With HSE, we obtain for carbon replacing boron neighboring oxygen replacing nitrogen in h-BN (defect charge 0, Cs point symmetry, lattice constants taken from experiment) an interatomic distance d_O–B from the defect O, averaged over 2 adjacent B atoms of 1.386 Å and an interatomic distance d_C–N from the defect C, averaged over 2 adjacent N atoms of 1.400 Å.